Simulation summary

crystal, space group, system, theory, remark, result, lab value
KCaAs, P4/nmm, "(100) surface, 5.1 Å film", HSE03, -, ionization potential 2.71 eV, -
NbNiAs, -, "(100) slab, t ≈ 9 Å, outermost As atoms replaced with Ge", MS1, -, work function 4.73 eV, -
In₂S₂Se, R3̄m, "2D slab, 2-layer slab", HSEsol, "doubtful: the cells may differ in a second way, such as a distortion that only some of them made, so their differences needn't come from the stated change", mean electron mass 0.29 electron masses, -
CuIn₂AsTe₂, I4̄m2, "(100) facet, slab thickness = 8.7 Å", r2SCAN meta-GGA, -, mean distance to the nearest neighbour 2.600 Å; distance between the film's outermost nuclei 7.387 Å; shortest distance between two atoms 2.526 Å, -
Ag₄CuS₂, R3̄m, -, r2SCAN meta-GGA, "doubtful: the average over energy may be far from the value at the Fermi level itself, and can even change the other way", density of states within about 0.2 eV of the Fermi level 0.348 states/eV per atom, -
InTaO₄, C2, -, MN12-SX, -, calculated band gap 4.28 eV, -
Co₃Ni₂Si₅, P4/mmm, "(110) facet, slab thickness = 5.9 Å", HSE06 hybrid DFT, -, density of states within about 0.2 eV of the Fermi level 0.248 states/eV per atom, -
Co3PtPd2, C2/m, -, HSE06 hybrid DFT, -, calculated band gap 0.00 eV, -
ZnInGeAs3, Cm, "Ga substituting for Zn, 1 in 6", optPBE-vdW, -, density of states within about 0.4 eV of the Fermi level 0.087 states/eV per atom, -
Sc₅Se₄S, Immm, "(010) facet, slab thickness = 5.3 Å", HSE12s, -, density of states within about 0.2 eV of the Fermi level 0.419 states/eV per atom, -
TiNiAl₆, C2/m, "(010) facet, slab thickness = 7.8 Å", r2SCAN meta-GGA, doubtful: it includes the strain energy of another functional's geometry, surface energy 1.47 J/m², -
K₅LiAs₂, R3̄m, -, HSE06 hybrid DFT, -, volume 32.8 Å³ per atom, -
Ta5W4Ru, -, "(110) film, about 9 Å thick", r2SCAN meta-GGA, -, work function 4.80 eV, -
YCo₂Ge₂, P4/nmm, "(100) facet, slab thickness = 4.0 Å", r²SCAN+rVV10, -, calculated band gap 0.00 eV, -
CuGa2PSeS, C2221, -, HSE06 hybrid DFT, -, mean distance from S to its 4 nearest neighbours 2.316 Å, -
RbLiCl₂, Cmcm, "(100) facet, slab thickness = 4.1 Å", r2SCAN meta-GGA, -, ionization potential 6.83 eV, -
Pt5Se8Te2, P-3m1, -, rVV10, -, density of states within about 0.4 eV of the Fermi level 0.342 states/eV per atom, -
ZnO, P3m1, -, r2SCAN meta-GGA, -, lattice constant a 3.225 Å; lattice constant c 13.10 Å, -
rhombohedral Ge₄Sb₂Te₇, -, "Bi replacing Te (site 4 of 4), 1 in every 28 substituted", DFT-LDA, -, substitution energy 0.80 eV, -
CsCuF₃, P4/mbm, "(101) facet, slab thickness = 11.7 Å", r2SCAN meta-GGA, doubtful, largest spin moment on one atom 0.770 μB, -
TiCu₃S₄, P4̄3m, "neutral H interstitial defect, pure-element reservoirs, 32-atom supercell", PET-OMat-S (machine-learned potential), -, defect formation energy 0.05 eV, -
RaB₂PbO₆, R3̄, "neutral O self-interstitial, simulation box of 40 atoms", r²SCAN-L, -, net spin moment of the cell 2 μB; largest spin moment on one atom 0.845 μB, -
Co₆PdNi, P3m1, "(112̄0) facet, slab thickness = 6.3 Å", HSE06 hybrid DFT, "doubtful: the cells may be in different spin or electronic states, so their differences needn't come from the stated change", net moment 1.68 μB per atom, -
PtPd2Te4Se2, Cm, "S substituting for Se (next to 3 Pd), 1 in 6", HSE06 hybrid DFT, "doubtful: the average over energy may be far from the value at the Fermi level itself, and can even change the other way", density of states within about 0.4 eV of the Fermi level 0.258 states/eV per atom, -
Pt₉AgCu₂, P4/mmm, "neutral Ag on the Pt site (site 4 of 4), pure-element reservoirs, 48-atom supercell", r²SCAN+SOC, doubtful: it includes the strain energy of another functional's geometry, defect formation energy 0.30 eV, -
Sr2PdAuIn4, Amm2, "(010) surface, 4.6 Å film", r2SCAN meta-GGA, -, calculated band gap 0.00 eV, -
antifluorite Mg₂Ge, -, "(110) facet, slab thickness = 13.5 Å", HISS, -, calculated band gap 0.94 eV, "bulk Mg2Ge (antifluorite, Fm-3m): band gap 0.54 eV (298 K, indirect)"
NbVB, I4/mmm, "(001) facet, slab thickness = 6.5 Å", rVV10+SOC, -, surface energy 3.11 J/m², -
FeGa2Al6, P-62m, "(10-10) surface, 18.2 Å film", DFT (PBEsol), -, net moment 0.05 μB per atom, -
In₂HfO₅, Cmcm, -, HISS+SOC, -, calculated smallest direct gap 5.122 eV; hole mass (harmonic mean over directions) 1.371 m_e, -
Ca₅Ga, P4/mmm, "(110) facet, slab thickness = 10.6 Å", DFT (PBEsol), -, work function 2.89 eV, -
Ge₇C₅, Cm, "Al replacing Ge (site 5 of 7), 1 in every 21 substituted", r2SCAN meta-GGA, -, lattice constant a 12.22 Å; lattice constant b 3.133 Å; lattice constant c 9.553 Å; mean distance from the doped site to its 2 nearest neighbours 1.969 Å; change in volume per atom 0.187 %, -